DFT results

Compound & Symmetry & System & Theory & Result \\
\hline
tetragonal In$_{2}$NAs & P$\bar{4}$m2, #115 & -0.8% biaxial strain in the (001) plane & PBEsol+SOC & density of states within about 0.2 eV of the Fermi level 0.197 states/eV per atom; mean Fermi velocity 2.835 10⁵ m/s \\
tetragonal Ti$_{2}$CN & I4$_{1}$/amd, #141 & - & r2SCAN & density of states within about 0.2 eV of the Fermi level 0.304 states/eV per atom \\
tetragonal Zr$_{2}$MoAu & P4/mmm, #123 & - & AM05 & density of states within about 0.2 eV of the Fermi level 0.789 states/eV per atom; mean Fermi velocity 3.975 10⁵ m/s \\
tetragonal CaZrPd$_{2}$ & P4/mmm, #123 & - & HSE06 & density of states within about 0.2 eV of the Fermi level 0.478 states/eV per atom \\
trigonal MoSi$_{3}$C$_{4}$ & P3m1, #156 & - & HSE06 & density of states within about 0.2 eV of the Fermi level 0.124 states/eV per atom \\
Cu2Ga3 & P-3m1 & +2.25% uniaxial strain along [0001], other dimensions held & LDA (VWN) & density of states within about 0.2 eV of the Fermi level 0.371 states/eV per atom \\
tetragonal Ni$_{2}$CuAl & I4/mmm, #139 & -1% biaxial strain in the (001) plane & mBEEF & density of states within about 0.2 eV of the Fermi level 0.330 states/eV per atom; mean Fermi velocity 6.706 10⁵ m/s; energy relative to the unstrained cell 1.398 meV/atom; mean in-plane stress, positive in tension -1.746 GPa \\
orthorhombic AuSn$_{2}$ & Pnnm, #58 & +4.5% biaxial strain in the (010) plane, other dimensions held & r2SCAN & density of states within about 0.2 eV of the Fermi level 0.482 states/eV per atom; energy relative to the unstrained cell 36.55 meV/atom; mean in-plane stress, positive in tension 4.309 GPa \\
hexagonal Mg$_{3}$Ca & P6$_{3}$/mmc, #194 & - & PBEsol & density of states within about 0.2 eV of the Fermi level 0.628 states/eV per atom \\
ZrMo3Ga2C2 & P3m1 & - & HSE06 & density of states within about 0.2 eV of the Fermi level 0.327 states/eV per atom \\
BaLa2Ir & R3m & - & LDA & density of states within about 0.2 eV of the Fermi level 0.994 states/eV per atom; mean Fermi velocity 2.909 10⁵ m/s \\
tetragonal SrAuZn$_{2}$Ga & I4mm, #107 & - & HSE06 & density of states within about 0.2 eV of the Fermi level 0.416 states/eV per atom \\
cubic Lu$_{6}$In$_{2}$O & Fm$\bar{3}$m, #225 & - & vdW-DF2 & density of states within about 0.2 eV of the Fermi level 0.970 states/eV per atom \\
Sr2PtRh3 & R-3m & - & rev-vdW-DF2 & density of states within about 0.2 eV of the Fermi level 0.913 states/eV per atom \\
hexagonal NbPdGe & P6$_{3}$mc, #186 & on the lattice of HfPdGe & optB86b-vdW & density of states within about 0.2 eV of the Fermi level 0.964 states/eV per atom \\
SrPtPb3 & I4mm & at 5 GPa & HSE06 & density of states within about 0.2 eV of the Fermi level 0.254 states/eV per atom \\